Within r²SCAN+rVV10, B2CaNi2 (I4/mmm) (remark: the magnetic order is undecided) is found to have a net moment of 0.08 μB/atom.
H3ORb3 (Cmc21) was studied in r²SCAN+rVV10, where its energy of formation equals -0.76 eV/atom.
LiAgC2 (P-6m2) was studied in r²SCAN+D4, where its volume equals 16.1 Å³/atom.
Within r²SCAN+rVV10, S4Ta2Tl (R-3m) is found to have a highest plasma frequency of any direction of 4.18 eV and a difference between the highest and the lowest plasma frequency of 3.56 eV.
Within r²SCAN+rVV10, Na4CuAgAs2 (Pmma) is found to have a hole mass in the heaviest direction of 7.83 mₑ, a holes' distance to the next band at their edge of 0.24 eV, an electrons' least distance to the next band, among the states near their edge of 0.01 eV, a holes' least distance to the next band, among the states near their edge of 0.18 eV, a mean mass of the heavier carrier of 0.37 mₑ and a contrast between the electrons' and the holes' directions of 1.6.
BaGe5 (Imma) was studied in r²SCAN+rVV10, where its density equals 5.94 g/cm³, its energy above competing phases equals 104 meV/atom, its cohesive energy equals 3.97 eV/atom and its states at Fermi level equals 0.23 per eV per atom.
Within r²SCAN+rVV10, AuBrTe2 (Cmcm) is found to have a volume of 28.8 Å³/atom.
Within HSE, Ba2O6TeTi (R3m) is found to have a calculated least direct gap of 3.92 eV.
LaBe2As2 (P-3m1) was studied in a learned potential, which relaxed it where DFT didn't, where its volume, as a learned potential alone relaxes it equals 18.29 Å³ per atom, its formation energy, as a learned potential alone relaxes it equals -0.758 eV per atom and its energy above rivals, as a learned potential alone relaxes it equals 73 meV per atom.
Within r²SCAN with independent particles and r²SCAN's gap, K2SiAs2 (Ibam) is found to have an electronic permittivity by independent particles of 6.44 and a spread of the onset of absorption between polarisations of 0.36 eV.
Ba3Ge3H2 (C2/m) was studied in r²SCAN+rVV10, where its energy of formation equals -0.65 eV/atom.
Pt2CuSi (P4/mmm) was studied in r²SCAN, where its density equals 14.58 g/cm³, its cohesive energy equals 5.34 eV/atom and its states at Fermi level equals 0.308 per eV per atom.
In4Rb (I4/mmm) was studied in r²SCAN, for the best-conducting or the mean polarisation (remark: above a zero of ε1 at 1.05 eV that is too damped to count), where its energy of the lowest plasmon for the best-conducting or the mean polarisation equals 10.13 eV.
Within r²SCAN, of the electrons alone, at long wavelengths, As2LiPdRb (Cmcm) is found to have a refractive index of 3.463 and a birefringence of 1.306.
Cs3O4P (Imm2) was studied in r²SCAN (remark: without LO-TO splitting), where its top optical phonon equals 988 cm-1.
BiRhSe (P213) was studied in r²SCAN, where its electronic permittivity equals 26.94.
KNaO3Sn2 (Cm) was studied in GGA-PBEsol, where its density equals 4.14 g/cm³.
Within r²SCAN+rVV10, TeCl4 (I41/amd) is found to have a net moment of 0.00 μB/atom.
Measurements on InSb (zincblende, F-43m) find a formation enthalpy of -30.5 kJ/mol, or -0.158 eV/atom (300 K). Within r²SCAN+rVV10, beta-tin-type InSb (I-4m2) is found to have an energy of formation of -0.04 eV/atom.
CsLi3S2 (C2/m) was studied in r²SCAN+rVV10, where its density equals 2.80 g/cm³, its energy above competing phases equals 30 meV/atom and its cohesive energy equals 3.40 eV/atom.
Within r²SCAN, Al3Be2RuTh3 (P-62m) is found to have a density of 8.24 g/cm³, an energy above competing phases of 64 meV/atom, a cohesive energy of 5.10 eV/atom and a states at Fermi level of 0.78 per eV per atom.
When AgSCN (C2/c) is measured, the density is 3.746 g/cm³. Within r²SCAN, AgSCN (C2/c) is found to have a density of 3.85 g/cm³, an energy above competing phases of 268 meV/atom and a cohesive energy of 4.34 eV/atom.
Within at 0 K, r²SCAN, ferroelectric NNaO2 is found to have a largest clamped Pockels coefficient r of 3.09 pm/V, a clamped n³r in the best direction of 11.5 pm/V and a largest clamped n³r over the permittivity along the field of 2.78 pm/V.
Within an independent-particle absorption spectrum (r²SCAN+D4, shifted to HSE06's gap), As2GeS (Pmmn) is found to have a photon energy at which absorption reaches 1 per μm of 0.54 eV, an electronic permittivity by independent particles of 11.32, a long-wave birefringence by independent particles of 0.790, a long-wave refractive index by independent particles of 3.36 and a calculated height of the onset of absorption above the band gap of 0.03 eV.
RbZrCl5 (C2/m) (compare: mixture) was studied in LDA against the same mixture, where its energy in LDA above the mixture of its competing phases equals 44 meV per atom.
When As3Rh (Im-3) is measured, the bulk modulus is 130 GPa (skutterudite). Within a learned potential, Reuss's bound at 300 K, on a structure that the potential relaxed and DFT didn't, As3Rh (Im-3) is found to have a Reuss bulk modulus at 300 K by a learned potential of 133.3 GPa.
AlGeNaO4 (P63) was studied in r²SCAN+rVV10, where its density equals 3.39 g/cm³, its energy above competing phases equals 28 meV/atom and its cohesive energy equals 5.35 eV/atom.
Within r²SCAN, AuKSe (Cmme) is found to have an electronic permittivity of 4.55.
AsIrRh (F-43m) was studied in a learned potential, Reuss's bound at 300 K, on a structure that the potential relaxed and DFT didn't, where its Reuss bulk modulus at 300 K by a learned potential equals 231.7 GPa.
B2MoU (Pnma) was studied in r²SCAN, where its net moment equals 0.00 μB/atom.
Ir2Ga3 (P-3m1) was studied in r²SCAN+rVV10, where its density equals 12.65 g/cm³, its cohesive energy equals 5.26 eV/atom and its states at Fermi level equals 0.546 per eV per atom.
Within rev-vdW-DF2, CCa2I2N2 (C2/m) is found to have a density of 3.50 g/cm³ and an energy above competing phases of 15 meV/atom.